Formula; Case; Theory; Peak force opposing the fragment's departure [eV/Å]; Rise of the leaving fragment at the point of greatest force pulling it back [Å]
reconstructed m-HfO2(001) (initially bare) with 2.8 O→S substitutions per nm²; recoil ejection of Hf from the surface, kick along the outward normal to the Hf atom, which has 4 Hf-O and 2 Hf-S bonds to the surface and lies 1.16 Å below the highest atom, 1.06 nm² cell at 0 K, one trajectory after a recoil of 16.98 eV, the departing fragment being the kicked atoms with any ligands that hung on them, less any that have broken away; r2SCAN molecular dynamics; 5.90; 0.58